DFT results

rubidium calcium antimonide RbCaSb (P4/nmm); DFT-r2SCAN; lattice thermal conductivity along a at 300 K by the Boltzmann equation in r2SCAN: 1.69 W/(m K); lattice thermal conductivity along b at 300 K by the Boltzmann equation in r2SCAN: 1.69 W/(m K); lattice thermal conductivity along c at 300 K by the Boltzmann equation in r2SCAN: 0.93 W/(m K); free path beyond which half of the heat is carried at 300 K by the Boltzmann equation in r2SCAN: 11.0 nm; mean lattice thermal conductivity with one isotope of each element at 300 K by the Boltzmann equation in r2SCAN: 1.46 W/(m K); share of the heat-carrying phonons' scattering that is by four-phonon collisions at 300 K by the Boltzmann equation in r2SCAN: 16.7 %
AgCu2AsTe4 (I-42m); DFT-r2SCAN (remark: without scattering by electrons); lattice thermal conductivity along a at 300 K by the Boltzmann equation in r2SCAN: 2.94 W/(m K); lattice thermal conductivity along b at 300 K by the Boltzmann equation in r2SCAN: 2.94 W/(m K); lattice thermal conductivity along c at 300 K by the Boltzmann equation in r2SCAN: 2.14 W/(m K); mean lattice thermal conductivity with one isotope of each element at 300 K by the Boltzmann equation in r2SCAN: 2.69 W/(m K); lattice thermal conductivity in its best direction at 300 K by the Boltzmann equation in r2SCAN: 2.94 W/(m K)